First-principles data

r2SCAN+rVV10 predicts that the cubic YIr$_2$ (111)/hexagonal scandium diboride (0001) interface has a work of separation of 5.93 J/m², a shortest distance across of 2.35 Å and a contact potential of -1.87 eV. r2SCAN+rVV10 gives the orthorhombic nickel monosilicide (111)/cubic hafnium oxide (111) interface a shortest distance across of 1.69 Å and an interface dipole of 0.502 eV. r2SCAN+rVV10 gives the body-centered tetragonal indium (101)/cubic yttrium dihydride (110) interface, coincidence cell 3 a work of separation of 1.38 J/m², a shortest distance across of 3.18 Å and a contact potential of 2.25 eV. r2SCAN+rVV10 with HSE06 band edges predicts that a molybdenum sulfide selenide/In2Se3-tet heterobilayer (remark: this method failed a lab check: barrier for holes) has a hole barrier from the lower sheet into the upper of 0.796 eV. HSE predicts that brannerite cadmium metavanadate has a computed band gap of 3.69 eV. r²SCAN predicts that Y3Ge5 on Ga2AsP(001) has an interface energy of -0.243 J/m². r2SCAN+rVV10 gives Zn(0001) on TaC(110) (rock salt structure) a work of separation of 2.66 J/m², a work of adhesion (at most twice the metal's surface energy) of 1.15 J/m², a contact angle of 0 degrees and a spacing of 2.12 Å. r2SCAN+rVV10 with HSE06 band edges gives F-43m CuBr(100) on Fm-3m Ar(100) a valence offset (film less substrate) of 5.23 eV and a conduction offset (film less substrate) of -3.00 eV. r2SCAN+rVV10 with HSE06 band edges gives cubic indium antimonide (110) on top of cubic gallium nitride (110) a valence offset (film less substrate) of 1.82 eV. r2SCAN+rVV10 predicts that the fcc gold (110)/cubic rubidium oxide (110) interface, coincidence cell 3 (remark: this method failed a lab check: work of separation) has a work of separation of 1.31 J/m². r2SCAN+rVV10 with HSE06 band edges predicts that cubic cadmium telluride (110) on top of orthorhombic antimony trisulfide (100) has a valence offset (film less substrate) of 0.582 eV and a conduction offset (film less substrate) of 0.0882 eV. r2SCAN+rVV10 gives the hexagonal niobium diselenide (0001)/orthorhombic germanium difluoride (101) interface a shortest distance across of 3.17 Å and an interface dipole of 0.0347 eV. r2SCAN+rVV10 gives the fcc gold (100)/trigonal lanthanum oxide (01-11) interface, coincidence cell 3 (remark: this method failed a lab check: work of separation) a work of separation of 0.922 J/m². r2SCAN+rVV10 predicts that an indium oxybromide/In2Se3-tet heterobilayer has a binding energy of 9.98 meV/Å², a spacing of 3.48 Å and an interface dipole of -0.00167 eV. r2SCAN with HSE06 band edges gives the cadmium sulfide (0001)/erbium monosilicide interface (remark: this method failed a lab check: a barrier's change between two contacts on one III–V crystal; this method failed a lab check: a barrier's change between two nitrides or other such compounds on Si or Ge; 4f levels left out) an electron barrier of -0.209 eV and a hole barrier of 2.37 eV. r2SCAN+rVV10 with HSE06 band edges gives P-3m1 Mg3Nb6O11(11-20) on F-43m CdSe(110) a valence offset (film less substrate) of 1.56 eV and a conduction offset (film less substrate) of 1.35 eV.